DFT results

According to r2SCAN, an Au dopant on a Zn site (Au_Zn) (4-fold site) in Ga4La2ScZn3 (C222) (1 in 9) has a lattice constant a of 6.111 Å, a lattice constant b of 6.125 Å, a lattice constant c of 11.05 Å, a mean distance from the doped site to its 4 nearest neighbours of 2.761 Å and a change in volume per atom of -0.005 %.